DFT results

Task: estimate the HSE result for Mg2V2O7 [C2/m].
Answer: theoretical bandgap energy 3.99 eV

Task: estimate the r²SCAN result for TiTa2W [P4/mmm] (on the lattice of TiTa2Cr).
Answer: density of states within about 0.2 eV of the Fermi energy 1.252 states/eV per atom and mean carrier speed at the Fermi energy 4.287 10⁵ m/s

Task: estimate the r2SCAN+rVV10 result for Pb4Cd2S3Se3 [C2/m] (remark: doubtful: it includes the strain energy of another functional's geometry).
Answer: ΔHf -0.68 eV/atom

Task: estimate the r²SCAN result for V2NbMo [P4/mmm].
Answer: lowest optical-branch frequency at the BZ center (negative for an imaginary mode) 116.0 cm⁻¹

Task: estimate the DFT-LDA result for TiPdSi [F-43m].
Answer: ΔHf -0.73 eV/atom

Q: What does GGA-PBEsol give for BaMg2O3 [Immm] (at 8 GPa)?
A: The εs is 14.0.

Task: estimate the GGA-PBEsol result for CsGaH2 [Cmcm].
Answer: average electron effective mass 0.14 m_e

Q: What does HSE give for Sc2InAlN4 [P4mm]?
A: The theoretical Eg^dir is 1.484 eV.

Q: What does DFT-LDA give for Cu3Ir4Ge2 [P-3m1] (on the lattice of Cu3Co4Ge2)?
A: The density of states within about 0.2 eV of the Fermi energy is 0.469 states/eV per atom.

Q: What does r²SCAN give for Mg2SnSiN4 [I-42m] (ε_[100] = -4.5%, uniaxial)?
A: The elastic strain energy is 8.088 meV/atom and the σ (uniaxial, tension positive) is -4.358 GPa.

Task: estimate the r²SCAN result for Zn4SnGeO8 [F-43m] (remark: without LO-TO splitting).
Answer: highest Γ-point phonon frequency 746 cm⁻¹

Q: What does r²SCAN give for Cu2GaBSe4 [I-4]?
A: The lowest optical-branch frequency at the BZ center (negative for an imaginary mode) is 68.32 cm⁻¹.